Calculated properties

Compound & Symmetry & System & Theory & Remark & Result & measured \\
\hline
SiH$_4$ on amorphous Al$_2$O$_3$ bearing 7.2 nm⁻² F & - & molecularly adsorbed at 0.90 per nm² & RPBE-D3//r2SCAN+rVV10 & not checked against measurements; one small patch, and a learned potential made the glass; the surface is metastable, as it has a lower form & adsorption energy (negative if bound) -0.39 eV & - \\
scandium trialuminide & Pm-3m, cubic & freestanding (111) thin film (t = 0.71 nm), slab of 3 atomic layers, ordered Cl adlayer (3.5 atoms/nm²) on the top surface, 300 K, transport along [1-21] & RPBE on rescaled r2SCAN geometries & not checked against measurements & width-normalized ballistic conductance at ΔE$_F$ = -0.2 eV 3.12 G₀/nm; width-normalized ballistic conductance at ΔE$_F$ = -0.1 eV 2.49 G₀/nm; width-normalized ballistic conductance at ΔE$_F$ = +0.1 eV 3.42 G₀/nm; width-normalized ballistic conductance at ΔE$_F$ = +0.2 eV 3.51 G₀/nm & - \\
gas-phase reaction Si2H6 → SiH2(SiH3) + H & - & - & PBE0-D3(BJ) & - & BDE at 298 K 353.7 kJ/mol; entropy change of the reaction at 298 K and 1 bar 133 J/(mol K) & - \\
layered hexagonal (held flat) AlN with In on 8.33% of the cation sites & - & stress-free, one quasi-random Al44In4N48 cell & r2SCAN+rVV10 & - & Q$_{Bader}$(Al), mean 2.52 e; Q$_{Bader}$(In), mean 1.66 e; Q$_{Bader}$(N), mean -2.45 e & - \\
Cl/TiN(100) with 8.4 Cl atoms nm⁻² adsorbed on the originally clean surface & - & reaction Cl(g) → Cl(surface), cell area 0.71 nm² & r2SCAN+rVV10 & not checked against measurements & mean energy of reaction for building up this coverage from zero -3.64 eV & - \\
reaction 3 RhH(PF3)4(g) + 4 SiH4(g) → Rh3Si4(s) + 12 PF3(g) + 19/2 H2(g) & - & - & RPBE//rev-vdW-DF2 & this method missed its lab check, putting depositions too far uphill & ΔE$_{el}$ for the reaction -0.19 eV; free energy of reaction, ΔG$_r$, at 200 °C and a partial pressure of 1 bar for each gas -10.68 eV; free energy of reaction, ΔG$_r$, at 300 °C and a partial pressure of 1 bar for each gas -12.64 eV; free energy of reaction, ΔG$_r$, at 400 °C and a partial pressure of 1 bar for each gas -14.59 eV & - \\
CaSn & Cmcm & r2SCAN structure, axes c < a < b & DFT-HSE06 & - & product of bulk resistivity and electron mean free path for current along a, with constant mean free path 31.3 ×10⁻¹⁶ Ω m²; b-axis ρ₀λ figure of merit in the constant-mean-free-path approximation 46.5 ×10⁻¹⁶ Ω m²; resistivity–mean free path product for transport along c, constant-λ approximation 26.1 ×10⁻¹⁶ Ω m²; ρλ product (constant mean free path, from the direction-averaged conductivity) 32.7 ×10⁻¹⁶ Ω m² & - \\
Si DB with Si_2O backbonding near the interface of HfO$_2$/SiO$_2$/Si(001) & - & 0.5 Å into the Si from interface 4, the lower (001) face of Si against SiO2, total charge 0, reaction: Si• + H2 → Si-H + H & RPBE & one path at one site in one model; the released atom ends up bonded, not free; the same calculation in HSE06 missed its lab check & E$_{IS}$ relative to neutral DB + H$_2$(g) 0.07 eV; E$_{TS}$ relative to neutral DB + H$_2$(g) 1.14 eV; reaction energy referenced to isolated reactants, with the products fully separated 1.09 eV & - \\
amorphous In-Zn oxide (In:Zn = 5:1) & - & O atom (bonded to 3 In and 1 Zn; 3.76 Å from the defect) at an O vacancy (charge +2; the missing O was bonded to 2 In and 1 Zn; nearest metals In at 1.9 Å, Zn at 2.0 Å, In at 2.2 Å, In at 3.0 Å and In at 3.2 Å) & DFT-r2SCAN & not checked against measurements; a learned potential made the glass; the structure isn't a minimum in HSE06; without the cell's charged background, about 0.2 eV higher per unit of positive charge; with the core hole its sign may differ & initial-state oxygen 1s core-electron binding energy minus its mean value in the film without defects 0.15 eV; initial-state O 1s core-level binding energy shift relative to the same atom in the defect-free structure 0.10 eV & - \\
gas-phase reaction AlMeCl2(C2H4) → AlMeCl2 + C2H4 & - & - & a collision-limit estimate on PBE0-D3(BJ) & not checked against measurements & log10 of the upper-bound first-order rate constant (s⁻¹) in the high-pressure limit at 200 °C 11.8; log10 of the upper-bound first-order rate constant (s⁻¹) in the high-pressure limit at 300 °C 12.7 & - \\
gaseous SiCl2(OMe2) & - & name: dichloro(dimethyl ether)silicon & ωB97M-V//ωB97X-D3(BJ) & not checked against measurements & vertical ionization energy 8.63 eV; adiabatic ionisation potential (AIP) 7.77 eV; EA (adiabatic, anion made up of loosely associated fragments) 0.67 eV; VDE of the anionic complex of weakly interacting fragments 1.50 eV & - \\
amorphous InGaZnO4 of low density (5.24 g/cm³) & - & O atom (bonded to 1 In and 2 Ga; 3.46 Å from the defect) at an O vacancy (charge +2; the missing O was bonded to 2 In and 2 Zn; nearest metals In at 2.0 Å, Zn at 2.2 Å, Zn at 2.3 Å, Ga at 3.4 Å and Ga at 3.8 Å) & HSE06 on r2SCAN geometries & such values missed their lab check; a learned potential made the glass; includes a lasting rearrangement of the glass & oxygen-17 quadrupolar coupling C_Q 6.32 MHz & - \\
reaction (Cp)* → cyclo[CCHCHCHCH]* + H* on Si-terminated CoSi2(111) precovered with 2.0 Co(Cp) per nm² & - & A = 1.49 nm² & optB88-vdW//rev-vdW-DF2 & the same calculation in rev-vdW-DF2 missed its lab check on clean surfaces' barriers & forward activation barrier from the adsorbed reactant 0.61 eV; reverse E$_a$ relative to isolated adsorbed products 0.71 eV & - \\
vanadium boride V$_3$B$_4$ & Immm, orthorhombic & - & r2SCAN+rVV10//rev-vdW-DF2 & not checked against measurements & heat of formation -0.9 eV atom⁻¹ & formation enthalpy -486.6 kJ/mol (298 K) \\
CH$_3$CH(CH$_3$)NC(CH$_3$)N* + O* -> CH$_3$C(CH$_3$)NC(CH$_3$)N* + OH* on Cu (111) & - & - & harmonic transition-state theory on rev-vdW-DF2 & this method missed its lab check on barriers & log10 k$_{fwd}$ (s⁻¹ per site, unit coverages) at 200 °C 4.5; log10 k$_{fwd}$ (s⁻¹ per site, unit coverages) at 300 °C 5.9; log10 k$_{fwd}$ (s⁻¹ per site, unit coverages) at 400 °C 7.0; log10 of the reverse rate coefficient in s⁻¹ per surface site at 300 °C, for unit coverages of the reacting species 2.7 & - \\
alpha-quartz silicon dioxide & - & pair made of Si-site B and interstitial H, lowest-energy configuration for each charge state & HSEsol & not checked against measurements & V$_{rel}$ (q = 0) -5.8 Å3; strain derivative of the formation energy in charge state 0 under tensile biaxial strain in the (001) plane 21 meV/%; minimum ∂E$_{form}$/∂ε over orientations, uniaxial tension along [100] with lateral relaxation, charge state 0 -11 meV/%; maximum ∂E$_{form}$/∂ε over orientations, uniaxial tension along [100] with lateral relaxation, charge state 0 38 meV/% & - \\
monoclinic ZrO2 & P21/c & interstitial C, charge +2, C1 symmetry, local vibrational mode: the 3rd highest of 3 & PBEsol at r2SCAN's lattice & its lab check passed, but had no case like this; may lie within the host's longitudinal optical band & wave number within the harmonic approximation 812 cm⁻¹ & - \\
clean Ta(110) surface & - & reaction MoOCl4 → MoCl4* + O*, lateral cell area 1.23 nm², under 10 Pa of gas & transition-state theory on r2SCAN+rVV10 & this method missed its lab check on sticking probabilities; a higher saddle may lie on the way; a lower, reacted state exists; with estimated vibrations & log10(r$_{net}$ / s⁻¹) per site at 150 °C, competing reactions neglected 4.2; log10(r$_{net}$ / s⁻¹) per site at 250 °C, competing reactions neglected 4.2; log10(r$_{net}$ / s⁻¹) per site at 350 °C, competing reactions neglected 4.1; log10(r$_{net}$ / s⁻¹) per site at 450 °C, competing reactions neglected 4.1 & - \\
an O vacancy near the interface of amorphous HfO2 on amorphous InGaZn4O7 & - & 3.1 Å into the amorphous HfO2 from interface 2, at a site bonded to 3 Hf + 1 Zn & HISS & one site in one model; shallow levels aren't counted; a nearby site is lower; a lower state of another sort isn't counted; a lower structure may be missing & most stable charge state over the full E$_F$ range of the a-InGaZn$_4$O$_7$ bandgap 2 e & - \\
Ni(CH2CHCH2) adsorbed on Ni/Si-terminated NiSi(111) precovered with 13.0 Si per nm² & - & 1.16 nm² cell & r2SCAN+rVV10//rev-vdW-DF2 & the same calculation in rev-vdW-DF2 missed its lab check on clean surfaces & E$_{form}$ (ref. Ni(s), CH$_4$(g), H$_2$(g)) 2.22 eV; weakening of adsorption relative to the clean surface (positive if weaker) 0.78 eV & - \\
amorphous HfO$_2$ with 6.7 OH/nm² & - & reaction PH3 → PH2* + H* (with the H going to the surface's O), lateral cell area 1.19 nm², under 10 Pa of gas & transition-state theory on optB88-vdW//r2SCAN+rVV10 & r2SCAN+rVV10 missed its lab check on sticking probabilities; one patch of a glass that a learned potential made; other bonds change too & Arrhenius activation energy of the reaction from the adsorbed state at 250 °C 0.89 eV; base-10 logarithm of the unimolecular rate constant from the adsorbed state in s⁻¹ at 250 °C 3.0; log10 of the backward rate constant (s⁻¹) at 250 °C 11.6; log10 of the one-way (forward) rate per site in s⁻¹ at 250 °C, with no reverse reaction -2.6 & - \\
trisilicon tetranitride & - & N knock-on, β-Si$_3$N$_4$ structure, PKA off the threefold axes with 3 Si neighbors, 182-atom supercell, 0 K, recoil direction ~3° from [-1010] and 55° from the direction to a bonded neighbor, impact parameter 0.5 Å with the N atom 4.1 Å ahead, single trajectory, PKA energy 17.2 eV & PBEsol on r2SCAN geometries & not checked against measurements & trajectory maximum of E$_{pot}$ − E$_{pot}$(perfect crystal) 13.56 eV & - \\
gallium(III) antimonide & F-43m, cubic & γ-line for a rigid shift of 1/2[1-10] on the (111) plane, shuffle-type slip, interplanar direction compressed by 3%, energy counted with the work against the fixed normal stress & HSE06 on r2SCAN geometries & not checked against measurements; the cell has little or no gap & unstable stacking-fault energy, relaxed only along the normal 1103 mJ/m² & - \\
CsCl-type nickel monoaluminide & - & Al-site S & DFT-PBEsol & not checked against measurements & relaxation volume ΔV$_{rel}$ 0.5 Å3; slope of the defect formation energy versus biaxial strain in the (001) plane (tensile positive) -3 meV/%; strain coefficient of the formation energy for uniaxial stress along [100], tension positive -1 meV/% & - \\